Calculated properties

ordered AlP0.4As0.6 [Imm2], on the lattice of Ga5P2As3 / DFT-PBEsol / calculated band-gap energy 1.26 eV